First-principles data

Within DFT-r2SCAN, Au-197 Moessbauer spectrometry of Pd₄AuIn in #12 is found to have a quadrupolar splitting for Au of 1.07 mm/s, an EFG V_zz (Au) of 9.92 ×10²¹ V/m² and a (V_xx − V_yy)/V_zz at the Au site of 0.29.